First-principles data

Formula & Symmetry & Case & Method & DOS near E$_F$ (about ±0.4 eV) [states/eV per atom] \\
\hline
PtAuAg$_2$ & R-3m & 1:1 superlattice & DFT-PBEsol & 0.333 \\
CaPd2GeSi & P4/nmm & - & optB86b-vdW & 0.489 \\
Sc$_3$B & R-3m & - & DFT-PBEsol & 1.439 \\
BaSrNi2Zn2Ge4 & C222 & - & DFT-r2SCAN & 0.476 \\